DFT results

Crystal & Symmetry & System & Functional & Remark & Result \\
\hline
gaseous AsHEt & - & name: ethylhydridoarsenic & binary-encounter-Bethe (BEB) theory on Hartree-Fock orbitals with an ωB97M-V threshold & not checked against measurements & peak total electron-impact ionization cross section 10.1 Å²; electron energy at the peak of the ionization cross section 64 eV \\
rupture of the Si–O bond of SiF$_3$-OSi(OH)$_3$ (a molecular model of SiO$_2$) by F⁻-assisted water attack in aqueous medium & - & associative attack at 1 molar etchant, with 3 more water molecules included explicitly & LC-ωPBE-D3(BJ)/SMD//B3LYP-D4 & this method missed its lab check & Gibbs energy of the reactant complex relative to the separated reactants (25 °C) 9.1 kJ/mol; Gibbs energy of the first transition state relative to the separated reactants (Si-O forms and 2 H transfers, 25 °C) 30.8 kJ/mol; Gibbs energy of the intermediate relative to the separated reactants (adduct, 25 °C) -26.8 kJ/mol; Gibbs energy of the product complex relative to the separated reactants (25 °C) -18.0 kJ/mol \\
a-Si$_3$N$_4$ with 4.3 NH$_2$/nm² and 4.3 NH/nm² & - & reaction N-H* + Ru(C6H6)(chd) → N-Ru(C6H6)(chd·H)* (Ru(C6H6)(chd) = (benzene)(1,3-cyclohexadiene)ruthenium) at a full inhibitor layer of acetylacetone (enol) (bound by Hacac + NH2* → C5H7O2* + NH3; 3.4 per nm²), surface cell area 1.16 nm², p = 10 Pa & transition-state theory on optB88-vdW//r2SCAN+rVV10 & not checked against measurements; from a constrained structure, not a true saddle; its edge-sharing tetrahedra may be unusually reactive; one patch of a glass that a learned potential made; the final products' energy is unknown; the slab has a lower form; with estimated vibrations & log10 of the net rate per site in s⁻¹, ignoring competing reactions (150 °C) -63.4; log10 of the net rate per site in s⁻¹, ignoring competing reactions (250 °C) -51.4; log10 of the net rate per site in s⁻¹, ignoring competing reactions (350 °C) -43.3 \\
amorphous indium zinc oxide with an atomic In:Zn ratio of 5:1 & - & Zn atom (neighbours O at 2.01, 2.09 and 2.13 Å; H at 1.76 and 1.85 Å; nearest metal Zn at 2.88 Å; 1.74 Å from the defect) at an O vacancy holding two H (charge 0; as two H on metals; the missing O was bonded to 4 In and 1 Zn; nearest metals Zn at 1.7 Å, In at 2.4 Å, In at 2.6 Å, In at 2.7 Å and In at 2.7 Å) & HSE06 ΔSCF on r2SCAN geometries & not checked against measurements; a learned potential made the glass & core-level Zn 2p binding-energy shift (relative to its element's mean in the defect-free film) 0.31 eV \\
Mo(NH$_2$)I$_4$* → Mo(NH)I$_4$* + H* on the Mo/N-terminated β-Mo$_2$N(001) surface & - & - & RPBE//rev-vdW-DF2 & - & activation barrier from the adsorbed reactant 1.25 eV \\
methyl-terminated amorphous SiO$_2$ with residual OH (2.8 Si-CH$_3$ and 1.4 OH per nm²), a model of SiOCH & - & reaction [C4H12NSi]* + Ru(acac)2(CO)2 → [C4H12NSi]Ru(acac)2(CO)* + CO (Ru(acac)2(CO)2 = bis(acetylacetonato)dicarbonylruthenium) at a full inhibitor layer of bis(dimethylamino)dimethylsilane (bound by SiMe2(NMe2)2 + H* → SiC4H12N* + C2H7N; 0.7 per nm²), 1.45 nm² periodic slab model & optB88-vdW//r2SCAN+rVV10 & not checked against measurements; one patch of a glass that a learned potential made; the slab may have a lower form & transition-state energy (relative to the separated reactants) 1.12 eV; activation barrier (from the adsorbed state) 2.22 eV; reaction energy (from the separated reactants to the adsorbed products) 0.07 eV; reaction energy (from the separated reactants to the separated products) 0.25 eV \\
gas-phase reaction SiMe3Cl + HF → SiMe3F + HCl & - & - & ωB97M-V//PBE0-D3(BJ) & not checked against measurements; the barrier from the reactants' complex may be much higher & activation enthalpy at 298 K (one step, from separated reactants) 105.4 kJ/mol; Gibbs energy of activation at 298 K and 1 bar (one step, from separated reactants) 145 kJ/mol; Gibbs energy of activation at 500 K and 1 bar (one step, from separated reactants) 174 kJ/mol; Gibbs energy of activation at 700 K and 1 bar (one step, from separated reactants) 203 kJ/mol \\
gas-phase dissociative electron attachment e⁻ + GeEt2 → GeEt + C2H5⁻ & - & - & B2GP-PLYP-D3(BJ)//ωB97X-D3(BJ) & not checked against measurements & thermochemical threshold energy at 0 K 2.86 eV \\
bare TiN(100) & - & ordered monolayer of the phosphonic acid C10H6F17O3P (R-PO(OH)2 → RPO3* + H2, R = 1H,1H,2H,2H-perfluorodecyl), 3.74 molecules per nm², 2 per cell & r2SCAN+rVV10 on rev-vdW-DF2 geometries & this kind of calculation missed its lab check; such changes were mostly too negative & change in work function on coating 2.95 eV \\
otherwise H-covered 4H-SiC(000-1) & - & reaction H(g) + F* → HF(g) (abstraction by a radical) at a surface C atom, a neighbouring C bears H, 0.98 nm² cell & r2SCAN+rVV10 & - & H-F distance at the transition state (a bond that the reaction forms) 1.38 Å; C-F distance at the transition state (a bond that the reaction breaks) 1.68 Å; lower bound on the transition state's imaginary frequency 1124 cm-1 \\
the gas-phase dissociative ionization e⁻ + Ga(CF3) → Ga + CF3⁺ + 2 e⁻ & - & - & PBE0-D3(BJ)//ωB97X-D3(BJ) & not checked against measurements & thermochemical threshold energy at 0 K 11.71 eV \\
Rh & Fm-3m & free-standing 1.71 nm thick (100) film, 9 atomic layers & PBEsol + non-self-consistent spin-orbit coupling on rescaled r2SCAN geometries & - & density of states at the Fermi level 1.33 states/(eV atom) \\